First-principles data

## Ni3Sn2In [Cmcm]
PET-OMat-S (machine-learned potential) results
volume per atom: 17.6 Å³ per atom